First-principles data

| crystal | case | method | remark | surface-normal component of the infrared intensity per cell [km/mol] |
|---|---|---|---|---|
| OH–Si(111) with one OH on every atop site | band of the symmetric Si-O stretch of O bonded to two Si (mixed with the symmetric Si-C stretch of CH3 bonded to Si; one mode per cell) at the reacting site after the step O-H* + SiMe3(NMe2) → O-SiMe3* + HNMe2, in-plane cell area of 1.2 nm² | DFT-PBEsol | not checked against measurements; an idealized termination; the product may have lower forms | 0.0 |
| β-Si3N4(0001) functionalized with NH2 at 6.0/nm² and NH at 6.0/nm² | band of the rock of CH3 bonded to Si (the highest in wavenumber of 3 such; 2 modes per cell) at the reacting site after the step N-H* + SiMe3Cl → N-SiMe2Cl* + CH4, in-plane cell area of 1.5 nm² | r²SCAN+rVV10 | not checked against measurements; the product may have lower forms | 4.6 |